## famatinite (Cu₃S₄Sb), uniaxial [110] strain of -0.8%
DFT-PBEsol results
electronic density of states near the Fermi level (within about 0.2 eV): 0.249 states/eV per atom
E_strained − E_unstrained: 0.309 meV atom⁻¹
stress along the uniaxial loading direction (positive for tension): -0.607 GPa

## monoclinic BiS₄Tl₂Y (space group P2/m)
DFT (LDA) results
electron effective mass m*: 0.24 mₑ

## Ni7Ag4 (space group C2/m)
SevenNet-l3i5 (machine-learned potential) results
bulk modulus B: 146 GPa

## monoclinic Cd₂Mg₃O₈Zn₃ (space group Cm)
DFT-r2SCAN results
harmonic average of the effective mass of holes over crystal directions: 1.039 mₑ